Simulation summary

At the r2SCAN+rVV10 with HSE06 band edges level, the point defect Ba_{In} in InSb (indium monoantimonide) (under the most favourable growth conditions for the dopant, Δμ_Ba = -2.48 eV and Δμ_In = -0.3 eV relative to the elemental phases) (remark: an unsure finite-size correction; not converged with the cell's size; not checked against measurements) shows a formation energy at the VBM for charge state +1 of 2.12 eV, a formation energy at the VBM for charge state -1 of 3.33 eV and a defect formation energy E^f for a mid-gap Fermi level of 2.30 eV.

At the HSE06 level, the point defect S_{O} in α-aluminium oxide (atoms exchanged with reservoirs of the pure elements) (remark: not checked against measurements) shows a formation energy at the VBM for charge state +4 of -1.46 eV.

At the r2SCAN+rVV10 with HSE06 band edges + a hydrogenic model with r2SCAN's band mass level, the point defect Cd_{Bi} in BiSbTe3 (space group P2/m) (chemically ordered alloy, growth conditions giving the lowest formation energy, Δμ(Cd) = -1.03 eV, Δμ(Bi) = -0.67 eV with respect to elemental Cd and Bi) (remark: an unsure finite-size correction; not checked against measurements) shows a formation energy at the VBM for charge state 0 of 0.37 eV.

According to r2SCAN with HSE06 band edges, the point defect Co_{i} in Al7BN8 (space group Cm) (chemically ordered alloy, growth conditions giving the lowest formation energy, Δμ(Co) = 0 eV with respect to elemental Co) (remark: a lower state may be missing; an unsure finite-size correction; not checked against measurements) has a formation energy at the VBM for charge state +3 of -1.17 eV.